compound  symmetry  system  theory  result
(100) MoHfGe surface  Pnma  10.4 Å thin film  BEEF-vdW  electron work function 3.55 eV
CrPt  P4/mmm  -  PBEsol+DMFT  largest paramagnetic-state d-shell local moment at long times 1.545 μB; maximum short-time (τ = 0) d-shell moment 2.558 μB; quasiparticle mass enhancement 2.820
RhIrNb2  P4/mmm  neutral Rh-on-Ir antisite, supercell size: 32 atoms  DFT (PBEsol)  electronic density of states near the Fermi level (within about 0.4 eV) 0.818 states/eV per atom
Ti2Te  I4/mmm  -  mBEEF  computed electronic band gap 0.00 eV